Calculated properties

full-Heusler Pd2MnGe by r2SCAN -> second-order elastic constant C11 156 GPa, second-order elastic constant C12 145 GPa, second-order elastic constant C44 54.0 GPa
Pd2Sn [Pnma] by r2SCAN -> second-order elastic constant C11 167 GPa, second-order elastic constant C12 122 GPa, second-order elastic constant C13 102 GPa, second-order elastic constant C22 208 GPa, second-order elastic constant C23 131 GPa, second-order elastic constant C33 224 GPa
La2CuIn3 [Pmm2] by r2SCAN -> second-order elastic constant C44 38.3 GPa, second-order elastic constant C55 39.0 GPa, second-order elastic constant C66 42.1 GPa
Y2PtS [Cmcm] by r2SCAN -> second-order elastic constant C44 50.5 GPa, second-order elastic constant C55 75.0 GPa, second-order elastic constant C66 29.8 GPa
Pt2Te3 [R-3m] by r2SCAN+rVV10 -> second-order elastic constant C11 167 GPa, second-order elastic constant C12 63.0 GPa, second-order elastic constant C13 37.2 GPa, second-order elastic constant C33 55.5 GPa, second-order elastic constant C44 36.0 GPa, second-order elastic constant C14 20.1 GPa
BaPtCuAl [R3m] by r2SCAN -> second-order elastic constant C11 127 GPa, second-order elastic constant C12 57.2 GPa, second-order elastic constant C13 33.0 GPa, second-order elastic constant C33 95.2 GPa, second-order elastic constant C44 12.3 GPa, second-order elastic constant C14 -2.3 GPa
NbON [Fdd2] by r2SCAN -> second-order elastic constant C44 81.3 GPa, second-order elastic constant C55 180 GPa, second-order elastic constant C66 137 GPa
Bi4MnFe3O12 [P1] by r2SCAN+U -> second-order elastic constant C24 -35.1 GPa, second-order elastic constant C25 20.8 GPa, second-order elastic constant C26 16.5 GPa, second-order elastic constant C34 -14.1 GPa, second-order elastic constant C35 14.1 GPa, second-order elastic constant C36 19.8 GPa